{"formula": "cubic CoPt7", "sg": "Fm-3m, No. 225", "case": "Mn dopant on a Co site, 1 of 4 replaced", "xc": "HSEsol", "density of states within about 0.4 eV of the Fermi level [states/eV per atom]": 0.587, "spin polarisation near the Fermi level [%]": -25.66, "net spin moment of the cell [μB]": 23.15, "largest spin moment on one atom [μB]": 4.381}